{"formula": "amorphous InGaZnO4", "case": "O atom (bonded to 1 In, 1 Ga and 2 Zn; 3.32 Å from the defect) at an O vacancy holding one H (charge -1; as H on metal; the missing O was bonded to 1 In, 1 Ga and 1 Zn; nearest metals Ga at 1.8 Å, Zn at 2.1 Å, In at 2.6 Å, Zn at 2.7 Å and Zn at 3.3 Å)", "xc": "LAK on r2SCAN geometries", "remark": "such values missed their lab check; a learned potential made the glass; it may ionize in a larger cell; metals trap two of the electrons, and in HSE06 such forms are almost never as stable as charge +1; includes a lasting rearrangement of the glass; the sign means little, as η is near 1", "quadrupole coupling C_Q of ¹⁷O [MHz]": -1.50}